First-principles data

compound; space group; case; functional; remark; result
bixbyite indium(III) oxide; -; Ga on the In site paired with an In vacancy defect, 6-fold O-coordinated In site (mean distance 2.19 Å) and 6-fold O-coordinated In site (mean distance 2.19 Å), total magnetic moment 2 μB for q = +1 and 1 μB for q = 0; HSE06 + one-dimensional multiphonon theory; "the same atoms are lower as another defect; the carrier changes its orbital on the way; other routes probably dominate; such values missed their lab check badly, and real capture can be far faster"; "electron-capture cross section of the +1 charge state at 300 K, direct multiphonon process 1.3e-15 cm²; electron-capture cross section of the +1 charge state at 150 K, direct multiphonon process 7.6e-16 cm²; electron-capture cross section of the +1 charge state at 450 K, direct multiphonon process 1.8e-15 cm²; electron capture coefficient Cn at 300 K by direct multiphonon capture, initial charge state +1 3.3e-08 cm³/s; activation energy of the electron capture cross-section near 300 K, charge state +1 0.02 eV"
m-zirconium dioxide; -; Cu on the Zr site, μ_tot(q = +1) = 2 μB, μ_tot(q = 0) = 1 μB; HISS + one-dimensional multiphonon theory with HSE06 coupling; "the same atoms are lower as another defect; the host also self-traps holes; near or past the s-wave limit, so it only shows fast capture; such values missed their lab check badly, and real capture can be far faster"; hole capture cross section by direct multiphonon emission at 300 K for the defect in charge state 0 3.2e-14 cm²
alpha-gallium(III) nitride; -; Ca on the Ga site paired with S on the N site, μ_tot(q = +1) = 1 μB, μ_tot(q = 0) = 0 μB; r²SCAN + one-dimensional multiphonon theory with HSE06 coupling; "one charge would lose its carrier to a band; such values missed their lab check badly, and real capture can be far faster"; hole capture cross section by direct multiphonon emission at 300 K for the defect in charge state 0 3.3e-16 cm²
4H-silicon carbide; -; Cl on the C site paired with a Si vacancy defect, hk configuration, C(h) and Si(k) sites, total magnetic moment 1 μ_B for q = 0 and 0 μ_B for q = -1; DD-r²SCAN + one-dimensional multiphonon theory with HSE06 coupling; "other routes probably dominate; such values missed their lab check badly, and real capture can be far faster"; electron-capture cross section of the 0 charge state at 300 K, direct multiphonon process 2.6e-19 cm²
ordered Hf0.5Zr0.5O2; Pc, #7; Ag on the Hf site, μ_tot(q = -2) = 1 μB, μ_tot(q = -3) = 0 μB; HSE06 + one-dimensional multiphonon theory; "the host also self-traps holes; other routes probably dominate; depends on where the coupling is taken; such values missed their lab check badly, and real capture can be far faster"; "hole capture cross section by direct multiphonon emission at 300 K for the defect in charge state -3 3.2e-21 cm²; hole capture cross section by direct multiphonon emission at 150 K for the defect in charge state -3 8e-22 cm²; hole capture cross section by direct multiphonon emission at 450 K for the defect in charge state -3 2.3e-20 cm²; direct multiphonon hole capture coefficient at 300 K for the defect in charge state -3 2.4e-14 cm³/s; apparent activation energy Eσ for hole capture at charge -3, from the cross-section near 300 K 0.10 eV"
monoclinic gallium(III) oxide; -; Zr on the Ga site paired with an O vacancy defect, CN(Ga site) = 6 O at 2.00 Å on average, CN(O site) = 3 Ga at 1.87 Å on average, total moment 1 μ_B in the +2 charge state and 0 μ_B in the +1 charge state, using the metastable structure of the +2 charge state; r²SCAN + one-dimensional multiphonon theory with HSE06 coupling; "one charge is never the lowest (negative U); the pair isn't bound at some charges; the host also self-traps holes; from an extrapolated curve; the repulsion is overstated; such values missed their lab check badly, and real capture can be far faster"; hole capture cross section by direct multiphonon emission at 300 K for the defect in charge state +1 5.2e-21 cm²
A-lanthana; -; Cr on the La site, μ_tot(q = -2) = 5 μB, μ_tot(q = -3) = 4 μB; HSE06 + one-dimensional multiphonon theory; "one charge is never the lowest (negative U); the spin is unsure; it has rearranged away from the named sites; such values missed their lab check badly, and real capture can be far faster"; "electron-capture cross section of the -2 charge state at 300 K, direct multiphonon process 1e-17 cm²; electron-capture cross section of the -2 charge state at 150 K, direct multiphonon process 6.6e-19 cm²; electron-capture cross section of the -2 charge state at 450 K, direct multiphonon process 3.3e-17 cm²; electron capture coefficient Cn at 300 K by direct multiphonon capture, initial charge state -2 1.1e-10 cm³/s; activation energy of the electron capture cross-section near 300 K, charge state -2 0.09 eV"
low quartz (silicon dioxide); -; Al on the Si site paired with an O vacancy defect, spin magnetic moments of 0 and 1 μB in charge states +1 and 0, respectively, metastable in charge state 0; HISS + one-dimensional multiphonon theory with HSE06 coupling; "one charge is never the lowest (negative U); one vibration describes it poorly; from an extrapolated curve; near or past the s-wave limit, so it only shows fast capture; such values missed their lab check badly, and real capture can be far faster"; electron-capture cross section of the +1 charge state at 300 K, direct multiphonon process 6.2e-12 cm²
β-Si3N4; P63/m; C on Si's site, net spin 1 μB at charge -1 and 0 μB at charge -2; DD-r²SCAN + one-dimensional multiphonon theory with HSE06 coupling; "one charge is never the lowest (negative U); from an extrapolated curve; other routes probably dominate; such values missed their lab check badly, and real capture can be far faster"; hole capture cross section by direct multiphonon emission at 300 K for the defect in charge state -2 6.1e-21 cm²
zincblende gallium(III) arsenide; F-43m, #216; Ga-on-As antisite defect paired with interstitial H, μ_tot(q = +1) = 0 μB, μ_tot(q = 0) = 1 μB; HSE06 + one-dimensional multiphonon theory; "the spin is unsure; from an extrapolated curve; other routes probably dominate; depends on where the coupling is taken; such values missed their lab check badly, and real capture can be far faster"; "electron-capture cross section of the +1 charge state at 300 K, direct multiphonon process 1e-19 cm²; electron-capture cross section of the +1 charge state at 150 K, direct multiphonon process 2.1e-21 cm²; electron-capture cross section of the +1 charge state at 450 K, direct multiphonon process 4.3e-19 cm²; electron capture coefficient Cn at 300 K by direct multiphonon capture, initial charge state +1 4.8e-12 cm³/s; activation energy of the electron capture cross-section near 300 K, charge state +1 0.11 eV"
anatase (titania); -; N on the O site, spin magnetic moments of 2 and 1 μB in charge states +3 and +2, respectively, metastable in charge state +3; r²SCAN + one-dimensional multiphonon theory with HSE06 coupling; "one charge is never the lowest (negative U); a lower electronic state was found; one vibration describes it poorly; the host also self-traps holes; from an extrapolated curve; such values missed their lab check badly, and real capture can be far faster"; hole capture cross section by direct multiphonon emission at 300 K for the defect in charge state +2 4.4e-19 cm²
rutile GeO2; P42/mnm; Co on Ge's site, net spin 0 μB at charge -1 and 1 μB at charge -2, in a metastable form at charge -2; HISS + one-dimensional multiphonon theory with HSE06 coupling; "a lower electronic state was found; a real capture probably passes through an excited state; such values missed their lab check badly, and real capture can be far faster"; electron-capture cross section of the -1 charge state at 300 K, direct multiphonon process 1e-16 cm²
zincblende gallium(III) phosphide; F-43m, #216; Sn on the P site, μ_tot(q = 0) = 1 μB, μ_tot(q = -1) = 0 μB; HSE06 + one-dimensional multiphonon theory; "from an extrapolated curve; other routes probably dominate; such values missed their lab check badly, and real capture can be far faster"; "hole capture cross section by direct multiphonon emission at 300 K for the defect in charge state -1 1.8e-15 cm²; hole capture cross section by direct multiphonon emission at 150 K for the defect in charge state -1 5.6e-16 cm²; hole capture cross section by direct multiphonon emission at 450 K for the defect in charge state -1 4.3e-15 cm²; direct multiphonon hole capture coefficient at 300 K for the defect in charge state -1 2.5e-08 cm³/s; apparent activation energy Eσ for hole capture at charge -1, from the cross-section near 300 K 0.06 eV"
w-aluminum nitride; -; Hf on the Al site, μ_tot(q = +1) = 0 μB, μ_tot(q = 0) = 1 μB; HISS + one-dimensional multiphonon theory with HSE06 coupling; "the carrier changes its orbital on the way; from an extrapolated curve; such values missed their lab check badly, and real capture can be far faster"; electron-capture cross section of the +1 charge state at 300 K, direct multiphonon process 4.8e-14 cm²
θ-aluminum oxide; C2/m, #12; N on the O site, oxygen site having 3 aluminum neighbours, mean distance 1.79 Å, excess of spin-up over spin-down worth 1 μB at charge 0 and 0 μB at charge -1, charge -1 relaxed to a metastable form; HISS + one-dimensional multiphonon theory with HSE06 coupling; "depends on where the coupling is taken; such values missed their lab check badly, and real capture can be far faster"; electron-capture cross section of the 0 charge state at 300 K, direct multiphonon process 1.5e-23 cm²
diamond cubic silicon; Fd-3m, #227; substitutional Ir, μ_tot(q = +1) = 0 μB, μ_tot(q = 0) = 1 μB; r²SCAN + one-dimensional multiphonon theory with HSE06 coupling; "the carrier changes its orbital on the way; from an extrapolated curve; other routes probably dominate; such values missed their lab check badly, and real capture can be far faster"; hole capture cross section by direct multiphonon emission at 300 K for the defect in charge state 0 7.2e-18 cm²
cubic yttria; Ia-3, #206; Bi on the Y site, 6-coordinate Y site, mean Y–O bond length 2.28 Å, spin-only moments 1 μB (charge -3) and 0 μB (charge -4); HSE06 + one-dimensional multiphonon theory; "one charge is never the lowest (negative U); it has rearranged away from the named sites; the same atoms are lower as another defect; the repulsion is overstated; such values missed their lab check badly, and real capture can be far faster"; "electron-capture cross section of the -3 charge state at 300 K, direct multiphonon process 6.6e-24 cm²; electron-capture cross section of the -3 charge state at 450 K, direct multiphonon process 6.3e-23 cm²; electron capture coefficient Cn at 300 K by direct multiphonon capture, initial charge state -3 1.1e-16 cm³/s; activation energy of the electron capture cross-section near 300 K, charge state -3 0.16 eV"
rutile stannic oxide; -; S on the O site, μ_tot(q = +5) = 1 μB, μ_tot(q = +4) = 0 μB; HISS + one-dimensional multiphonon theory with HSE06 coupling; "one charge is never the lowest (negative U); the same atoms are lower as another defect; it has rearranged away from the named sites; an unsure charge correction; such values missed their lab check badly, and real capture can be far faster"; electron-capture cross section of the +5 charge state at 300 K, direct multiphonon process 6.8e-17 cm²
wurtzite zinc(II) oxide; -; Ag on the Zn site paired with an O vacancy defect, μ_tot(q = +2) = 1 μB, μ_tot(q = +1) = 0 μB; HSE06 + one-dimensional multiphonon theory; "one vibration describes it poorly; other routes probably dominate; such values missed their lab check badly, and real capture can be far faster"; "electron-capture cross section of the +2 charge state at 300 K, direct multiphonon process 1.2e-21 cm²; electron-capture cross section of the +2 charge state at 150 K, direct multiphonon process 9.9e-23 cm²; electron-capture cross section of the +2 charge state at 450 K, direct multiphonon process 1.1e-20 cm²; electron capture coefficient Cn at 300 K by direct multiphonon capture, initial charge state +2 2.8e-14 cm³/s; activation energy of the electron capture cross-section near 300 K, charge state +2 0.13 eV"
baddeleyite-type hafnia; -; C on the O site paired with Sn on the Hf site, oxygen site having 3 hafnium neighbours, mean distance 2.08 Å, excess of spin-up over spin-down worth 2 μB at charge 0 and 1 μB at charge -1, charge -1 relaxed to a metastable form; HSE06 + one-dimensional multiphonon theory; "one charge is never the lowest (negative U); the spin is unsure; such values missed their lab check badly, and real capture can be far faster"; "electron-capture cross section of the 0 charge state at 300 K, direct multiphonon process 6.7e-22 cm²; electron-capture cross section of the 0 charge state at 150 K, direct multiphonon process 8.9e-23 cm²; electron-capture cross section of the 0 charge state at 450 K, direct multiphonon process 5e-21 cm²; electron capture coefficient Cn at 300 K by direct multiphonon capture, initial charge state 0 6.3e-15 cm³/s; activation energy of the electron capture cross-section near 300 K, charge state 0 0.11 eV"
alpha-germanium; -; substitutional Bi paired with substitutional C, μ_tot(q = 0) = 1 μB, μ_tot(q = -1) = 0 μB; HSE06 + one-dimensional multiphonon theory; "from an extrapolated curve; such values missed their lab check badly, and real capture can be far faster"; "electron-capture cross section of the 0 charge state at 300 K, direct multiphonon process 6.8e-14 cm²; electron-capture cross section of the 0 charge state at 150 K, direct multiphonon process 1.2e-13 cm²; electron-capture cross section of the 0 charge state at 450 K, direct multiphonon process 4.7e-14 cm²; electron capture coefficient Cn at 300 K by direct multiphonon capture, initial charge state 0 1.7e-06 cm³/s; activation energy of the electron capture cross-section near 300 K, charge state 0 -0.02 eV"
zincblende Si0.5Ge0.5; F-43m, #216; Au on the Si site, ordered compound, not a random alloy, M_tot(q = 0) = 1 μB, M_tot(q = -1) = 0 μB; HSE06 + one-dimensional multiphonon theory; "the spin is unsure; from an extrapolated curve; other routes probably dominate; such values missed their lab check badly, and real capture can be far faster"; "hole capture cross section by direct multiphonon emission at 300 K for the defect in charge state -1 1.4e-18 cm²; hole capture cross section by direct multiphonon emission at 150 K for the defect in charge state -1 2.8e-21 cm²; hole capture cross section by direct multiphonon emission at 450 K for the defect in charge state -1 3.3e-17 cm²; direct multiphonon hole capture coefficient at 300 K for the defect in charge state -1 2.3e-11 cm³/s; apparent activation energy Eσ for hole capture at charge -1, from the cross-section near 300 K 0.22 eV"
cubic diamond (carbon); -; substitutional Ge paired with substitutional Mg, μ_tot(q = -1) = 1 μB, μ_tot(q = -2) = 0 μB; HSE06 + one-dimensional multiphonon theory; "it has rearranged away from the named sites; the pair isn't bound at some charges; such values missed their lab check badly, and real capture can be far faster"; "electron-capture cross section of the -1 charge state at 300 K, direct multiphonon process 9.2e-19 cm²; electron-capture cross section of the -1 charge state at 150 K, direct multiphonon process 1.1e-19 cm²; electron-capture cross section of the -1 charge state at 450 K, direct multiphonon process 2.2e-18 cm²; electron capture coefficient Cn at 300 K by direct multiphonon capture, initial charge state -1 1.5e-11 cm³/s; activation energy of the electron capture cross-section near 300 K, charge state -1 0.06 eV"
rhombohedral LAO; -; N on the O site, μ_tot(q = 0) = 1 μB, μ_tot(q = -1) = 0 μB; r²SCAN + one-dimensional multiphonon theory with HSE06 coupling; "from an extrapolated curve; other routes probably dominate; such values missed their lab check badly, and real capture can be far faster"; hole capture cross section by direct multiphonon emission at 300 K for the defect in charge state -1 1.9e-15 cm²